DFT results

## FeFr2S2 (No. 72)
r2SCAN with spin–orbit coupling results
magnetic anisotropy constant: 0.020 MJ/m³
magnetic anisotropy energy: 0.020 meV per magnetic atom
spin magnetisation: 0.29 T

## GeLa2N5Ta (No. 36)
r2SCAN results
energy above hull: 74 meV/atom
cohesive energy: 6.04 eV/atom
density: 8.02 g/cm³
formation energy with spin-orbit coupling: -1.190 eV/atom

## Ag4Ga2Y3 (No. 12)
r2SCAN results
volume: 21 Å³ per atom

## BaPtWO6 (P312)
r2SCAN results
volume: 15 Å³ per atom

## AlFe3 (No. 71)
r2SCAN results
resistivity times mean free path along worst axis: 11.7 ×10⁻¹⁶ Ω m²
spin polarisation of current: 68 %

## B4Ca2Ir2Ru3 (No. 69)
r2SCAN results
volume: 14 Å³ per atom

## Rb3K4AgBr8 (C2/m)
r2SCAN+rVV10 results
mean Bader charge (Rb): 0.83 e
mean Bader charge (K): 0.84 e
mean Bader charge (Ag): 0.56 e
mean Bader charge (Br): -0.80 e

## CuZnSb (F-43m)
r2SCAN results
states at the Fermi level per eV per atom of its element (Cu 3d): 0.10
states at the Fermi level per eV per atom of its element (Zn 3d): 0.005
states at the Fermi level per eV per atom of its element (Sb 5s): 0.030
states at the Fermi level per eV per atom of its element (Sb 5p): 0.37